Simulation summary

| Formula | Case | Theory | Remark | Result |
|---|---|---|---|---|
| gaseous MnBr(CO)5 | name: bromopentacarbonylmanganese | r2SCAN-D4//ωB97X-D3(BJ) | not checked against measurements | adiabatic electron affinity (AEA) 1.89 eV; VDE (anion) 2.49 eV |
| gaseous 4-MeOC6H4NH2 | name: 4-methoxyaniline | r2SCAN-D4//ωB97X-D3(BJ) | not checked against measurements; the ion is at best metastable | electron affinity (adiabatic, anion in loosely held pieces) -0.37 eV; VDE (anion optimizes to a loose complex of fragments) 2.31 eV |
| gaseous Hacac | name: acetylacetone (enol) | CCSD(T)//ωB97X-D3(BJ) | more diffuse functions might bind the anion more; the ion is at best metastable; a dipole-bound anion wouldn't show in this basis | adiabatic electron affinity (AEA) -0.15 eV |
| gaseous SnMe3Ph | name: trimethyl(phenyl)tin | B2GP-PLYP-D3(BJ)//ωB97X-D3(BJ) | not checked against measurements; the ion is at best metastable | adiabatic electron affinity (AEA) -0.59 eV; VDE (anion) 0.67 eV |
| gaseous GaBr2(C2H4) | name: dibromo(ethylene)gallium | ωB97M-V//ωB97X-D3(BJ) | not checked against measurements | electron affinity (adiabatic, anion in loosely held pieces) 2.96 eV |
| gaseous Si(SiMe3)Cl3 | name: trichloro(trimethylsilyl)silane | ωB97M-V//ωB97X-D3(BJ) | not checked against measurements | adiabatic electron affinity (AEA) 0.39 eV; VDE (anion) 2.51 eV |
| gaseous Al(iPr)Cl2 | name: dichloro(isopropyl)aluminium | PBE0-D3(BJ)//ωB97X-D3(BJ) | not checked against measurements | adiabatic electron affinity (AEA) 0.98 eV; VDE (anion) 2.00 eV |
| gaseous Al(nPr)Cl2 | name: dichloro(propyl)aluminium | B2GP-PLYP-D3(BJ)//ωB97X-D3(BJ) | not checked against measurements | adiabatic electron affinity (AEA) 0.82 eV; VDE (anion) 1.91 eV |
| gaseous IrOF3 | name: trifluorooxoiridium | B2GP-PLYP-D3(BJ)//ωB97X-D3(BJ) | not checked against measurements; a ground state's spin is unsure | adiabatic electron affinity (AEA) 3.80 eV; VDE (anion) 5.10 eV |
| gaseous As(OMe)3 | name: trimethoxyarsine | PBE0-D3(BJ)//ωB97X-D3(BJ) | not checked against measurements; the ion is at best metastable | adiabatic electron affinity (AEA) -0.20 eV; VDE (anion) 1.85 eV |
| gaseous C2H5 | name: ethyl radical | r2SCAN-D4//ωB97X-D3(BJ) | this method's mean absolute error is over its lab check's limit; more diffuse functions might bind the anion more; the ion is at best metastable | adiabatic electron affinity (AEA) -0.44 eV |
| gaseous BH(NH2) | name: amidohydridoboron | r2SCAN-D4//ωB97X-D3(BJ) | not checked against measurements; more diffuse functions might bind the anion more; the ion is at best metastable | adiabatic electron affinity (AEA) -0.32 eV; VDE (anion) -0.10 eV |